Formula	Space group	Theory	Remark	Result	expt.
Cd2AsI	P3m1	PBE+D3(BJ)	-	unit-cell edge length a 4.502 angstrom; cell parameter along the c axis 7.565 angstrom; D_calc 5.335 g/cm^3; average nearest-neighbor distance 2.683 angstrom; average layer-to-layer distance 7.565 angstrom	-
hexagonal Mn₃Ni₃AsP₂	P6̄	PBE	not the ground state	unit-cell edge length a 5.961 angstrom; cell parameter along the c axis 3.491 angstrom	-
hexagonal LiZrTa	P6₃/mmc	PBE	-	unit-cell edge length a 4.758 angstrom; cell parameter along the c axis 5.560 angstrom; D_calc 8.505 g/cm^3; average nearest-neighbor distance 2.758 angstrom; minimum nearest-neighbour distance 2.747 angstrom	-
AlTaO4	Cmc21	PBE	-	unit-cell edge length a 3.629 angstrom; b 16.12 angstrom; cell parameter along the c axis 5.025 angstrom; D_calc 6.146 g/cm^3; average nearest-neighbor distance 1.849 angstrom; mean bond length at the Ta site for 5-fold coordination 1.958 angstrom	AlTaO4 (alumotantite, Pbcn): density 7.47 g/cm³